DFT results

At the DFT-PBEsol level, sinoite (disilicon dinitride oxide) (-2.4% biaxial strain in the (010) plane) shows a lowest optical phonon frequency at Γ (imaginary shown as negative) of 191.5 1/cm.

According to DFT-PBE, Te3MoO12 [Im-3m] (remark: doubtful: it includes the strain energy of another functional's geometry) has an enthalpy of formation of -1.0 eV atom⁻¹.